{"formula": "Sc3CoAg2", "sg": "Cmmm", "xc": "SevenNet-l3i5 (machine-learned potential)", "bulk modulus B [GPa]": 86}
{"formula": "Ca1 Nb1 Rh2", "case": "film, in (110) orientation,, about 9 Å thick (on the ordered crystal's own axes), with Sr for the outermost Ca", "xc": "LDA", "calculated bandgap energy [eV]": 0.00}
{"formula": "Cd2Zn3S2Se3", "sg": "Imm2", "case": "(100) surface, 4.0 Å film", "xc": "HISS", "conduction band minimum below the vacuum level [eV]": 3.15}
{"formula": "tetragonal As4 Be1 Mg1 Si2", "sg": "I-4", "case": "neutral Mg_Be, 64-atom cell", "xc": "revPBE0", "calculated largest gap near E_F [eV]": 2.536, "calculated occupied-unoccupied gap [eV]": 2.536}